Computed values

the (302)[010] symmetric tilt grain boundary in rutile SnO2 / GGA-PBEsol (remark: not checked against measurements; a lower structure may exist) / EGB 1.656 J/m2
the Σ57 (558)[1-10] symmetric tilt grain boundary in bcc Mo / GGA-PBEsol (remark: the same calculation in r2SCAN missed its lab check) / EGB 1.701 J/m2
Σ25 (710)[001] symmetric tilt grain boundary in bcc W / r2SCAN meta-GGA (remark: this method missed its lab check) / EGB 2.242 J/m2 / ΔV/A 0.21 Å
the Σ31 (651)[-111] symmetric tilt grain boundary in bcc Nb / RPBE (remark: the same calculation in r2SCAN missed its lab check; may depend on the cell's size) / EGB 0.804 J/m2